First-principles data

We ran r2SCAN on Ca5MgS6 [C2/m] (at 300 K) and found that its frequency below which phonons contribute 50% of κ_L is 84 cm-1 and its frequency below which phonons contribute 90% of κ_L is 209 cm-1.